MACE-MPA-0 (machine-learned potential) gives tetragonal molybdenum monoarsenide (I4$_{1}$md, no. 109) a formation energy of -0.18 eV per atom. MACE-MPA-0 (machine-learned potential) predicts that orthorhombic YTiFe$_{2}$Co$_{2}$ (Imm2, no. 44) has a formation energy of -0.18 eV per atom.